## hydroxylated (101) surface of α-cristobalite SiO2, 4.9 OH nm⁻², all single silanols, reaction Fe(CO)5 → Fe(CO)4* + CO (neutral ligand's displacement), 1.63 nm² cell
transition-state theory on rev-vdW-DF2//r²SCAN+rVV10 results
remark: not checked against measurements
log10 r (r in s⁻¹ per free site), from the gas phase at 1 Torr and 100 °C: -14.4
log10 r (r in s⁻¹ per free site), from the gas phase at 1 Torr and 200 °C: -11.0
log10 r (r in s⁻¹ per free site), from the gas phase at 1 Torr and 300 °C: -8.8
log10 r (r in s⁻¹ per free site), from the gas phase at 1 Torr and 400 °C: -7.2
log10 of the rate constant in s⁻¹ from the adsorbed state at 100 °C: -7.2
log10 of the rate constant in s⁻¹ from the adsorbed state at 200 °C: -2.9

## rupture of the Si–Br bond of the post-halogen-etch silicon model cluster Si(SiH3)3–Br by HF(aq), 3 further explicit waters, etchant at 1 mol/L, associative path
ωB97M-V/C-PCM//B3LYP-D4 results
remark: this method missed its lab check; no saddle was found, so a constrained structure stands in for it
ΔG(isolated reactants → transition state 2) for cleavage of the Si–Br bond at 25 °C: 7.2 kJ/mol